Calculated properties

formula, system, theory, remark, transition level above valence band of Al0.25Ga0.75N (-1/-2) [eV], transition level below conduction band of Al0.25Ga0.75N (-1/-2) [eV], transition level above valence band of amorphous Si3N4 (-1/-2) [eV], transition level below conduction band of amorphous Si3N4 (-1/-2) [eV]
Ga on Si's site near the interface of Si3N4 on the polar faces of Al0.25Ga0.75N, "2.8 Å into the amorphous Si3N4 from interface 2, the N face, (000-1), of Al0.25Ga0.75N against Si3N4, at a site bonded to 4 N", HSE06 hybrid DFT, one site in one model; one charge is only metastable; not converged with the cell's size; this method missed its lab check, 5.07, -1.35, 4.47, -0.02